With vdW-DF-cx, we obtain for NbWTe₄ [#187] an E_f of -0.24 eV atom⁻¹.
Calculations on NbMoN₂ [#164] with revTPSS (remark: doubtful: it includes the strain energy of another functional's geometry) yield an E_f of -0.78 eV atom⁻¹.
With SevenNet-0 (machine-learned potential), we obtain for HfTi₆N₇ [#12] an E_f of -1.79 eV atom⁻¹.
With PBEsol, we obtain for ordered Ca₀.₅Sr₀.₅NbO₃ [#123] an E_f of -2.92 eV atom⁻¹.